Q: What does DFT (r2SCAN) give for the half-Heusler NbCoSn (110) surface (remark: on (110), with the saddle 0.92 eV below the gas)?
A: The NH3 dissociation barrier starting from the gas-phase molecule at the r2SCAN level is 0.00 eV.

Task: estimate the DFT (r2SCAN) result for the Li4Tb3Sn4 (121) surface (Immm) (remark: on (121), with the saddle 0.19 eV below the gas).
Answer: NH3 dissociation barrier starting from the gas-phase molecule at the r2SCAN level 0.00 eV

Q: What does DFT (r2SCAN) give for the CaLaNi2Si2 (01-12) surface (P-3m1) (remark: on (01−12), with the saddle 0.02 eV below the gas)?
A: The NH3 dissociation barrier starting from the gas-phase molecule at the r2SCAN level is 0.00 eV.

Task: estimate the DFT (r2SCAN) result for the Mn2VGa (110) surface (Fm-3m) (remark: on (110), with the saddle 0.11 eV below the gas).
Answer: NH3 dissociation barrier starting from the gas-phase molecule at the r2SCAN level 0.00 eV

Task: estimate the DFT (r2SCAN) result for the Ti4GeSb2 (110) surface (I4/mcm) (remark: on (110), with the saddle 0.37 eV below the gas).
Answer: NH3 dissociation barrier starting from the gas-phase molecule at the r2SCAN level 0.00 eV

Task: estimate the DFT (r2SCAN) result for the (0001) surface of Nb3VSe6 (P6322) (remark: on (0001), with the saddle 0.09 eV below the gas).
Answer: NH3 dissociation barrier starting from the gas-phase molecule at the r2SCAN level 0.00 eV

Q: What does DFT (r2SCAN) give for the (11-20) surface of Fe4CoGa2 (R-3m) (remark: on (11−20), nearest to Fe)?
A: The NH3 dissociation barrier starting from the gas-phase molecule at the r2SCAN level is 0.23 eV, the Ea(NH3* dissociation, r2SCAN) is 1.00 eV and the TS energy for NH3 bond scission calculated with the r2SCAN meta-GGA is 0.23 eV.

Task: estimate the DFT (r2SCAN) result for the Sc4In2O (001) surface (I4/mmm) (remark: on (001), with the saddle 0.06 eV below the gas).
Answer: NH3 dissociation barrier starting from the gas-phase molecule at the r2SCAN level 0.00 eV

Q: What does DFT (r2SCAN) give for the MgCoGe2 (001) surface (Cmcm) (remark: on (001), N next to Ge, H to Co)?
A: The NH3 dissociation barrier starting from the gas-phase molecule at the r2SCAN level is 0.86 eV, the Ea(NH3* dissociation, r2SCAN) is 1.38 eV, the TS energy for NH3 bond scission calculated with the r2SCAN meta-GGA is 0.864 eV and the EFS(NH3 dissociation, adjacent fragments, r²SCAN) is -0.32 eV.

Task: estimate the DFT (r2SCAN) result for the (001) surface of lanthanum monogermanide (LaGe) (Pnma) (remark: on (001), with the saddle 0.22 eV below the gas).
Answer: NH3 dissociation barrier starting from the gas-phase molecule at the r2SCAN level 0.00 eV

Task: estimate the DFT (r2SCAN) result for the Lu2Cu2Ga3 (010) surface (Cmmm) (remark: on (010), with the saddle 0.09 eV below the gas).
Answer: NH3 dissociation barrier starting from the gas-phase molecule at the r2SCAN level 0.00 eV

Q: What does DFT (r2SCAN) give for the CaYNi2Ge2 (0001) surface (P-3m1) (remark: on the Ca side of (0001), nearest to Ca and Ni)?
A: The NH3 dissociation barrier starting from the gas-phase molecule at the r2SCAN level is 0.13 eV, the Ea(NH3* dissociation, r2SCAN) is 0.86 eV and the TS energy for NH3 bond scission calculated with the r2SCAN meta-GGA is 0.13 eV.

Task: estimate the DFT (r2SCAN) result for the Th2Co2Tl (201) surface (P4/mbm) (remark: on (201), with the saddle 0.15 eV below the gas).
Answer: NH3 dissociation barrier starting from the gas-phase molecule at the r2SCAN level 0.00 eV

Task: estimate the DFT (r2SCAN) result for the rock-salt titanium monocarbide (100) surface (remark: on (100), N next to Ti, H to C and Ti).
Answer: NH3 dissociation barrier starting from the gas-phase molecule at the r2SCAN level 0.40 eV, Ea(NH3* dissociation, r2SCAN) 1.12 eV and TS energy for NH3 bond scission calculated with the r2SCAN meta-GGA 0.401 eV

Task: estimate the DFT (r2SCAN) result for the (11-20) surface of Mo2Fe3Si (P63/mmc) (remark: on (11−20), with the saddle 0.09 eV below the gas).
Answer: NH3 dissociation barrier starting from the gas-phase molecule at the r2SCAN level 0.00 eV

Task: estimate the DFT (r2SCAN) result for the TiCoBi (110) surface (F-43m) (remark: on (110), with the saddle 0.85 eV below the gas).
Answer: NH3 dissociation barrier starting from the gas-phase molecule at the r2SCAN level 0.00 eV